| Crystal | Symmetry | Case | Theory | Result |
|---|---|---|---|---|
| Sn2SeTe | R-3m | - | PBE | unit-cell edge length a 4.404 angstrom; length of lattice vector c 43.07 angstrom |
| tetragonal lithium indium oxide | - | zinc replacing lithium, 1 in 8 | r²SCAN | unit-cell edge length a 4.382 angstrom; length of lattice vector c 9.225 angstrom; doped-site bond distance d_avg, averaged over the 4 nearest neighbours 2.136 angstrom; relative change in volume per atom 1.631 % |
| In3PAs2 | Pmm2 | selenium replacing phosphorus, 1 in 4 | r²SCAN | unit-cell edge length a 4.291 angstrom; length of lattice vector b 13.00 angstrom; length of lattice vector c 6.072 angstrom; doped-site bond distance d_avg, averaged over the 4 nearest neighbours 2.751 angstrom; relative change in volume per atom 2.503 % |
| MgZn3O4 | Amm2 | copper replacing zinc (site 1 of 2), 1 in 12 | PBE | unit-cell edge length a 3.269 angstrom; length of lattice vector b 7.948 angstrom; length of lattice vector c 7.942 angstrom; doped-site bond distance d_avg, averaged over the 4 nearest neighbours 2.019 angstrom; relative change in volume per atom -0.005 % |
| TiSiC2 | P63mc | antimony replacing silicon, 25% Sb | PBE | unit-cell edge length a 3.283 angstrom; length of lattice vector c 10.79 angstrom; doped-site bond distance d_avg, averaged over the 4 nearest neighbours 2.160 angstrom; relative change in volume per atom 6.519 % |
| InGaAlAs3 | P3m1 | - | r²SCAN | unit-cell edge length a 4.111 angstrom; length of lattice vector c 10.10 angstrom |
| Sn4GeC3 | P-43m | Ga substituting for Sn, 25% Ga | PBE | unit-cell edge length a 5.269 angstrom; doped-site bond distance d_avg, averaged over the 4 nearest neighbours 2.185 angstrom; relative change in volume per atom -6.158 % |
| TiTaNb2N4 | P3m1 | - | r²SCAN | unit-cell edge length a 2.939 angstrom; length of lattice vector c 11.32 angstrom |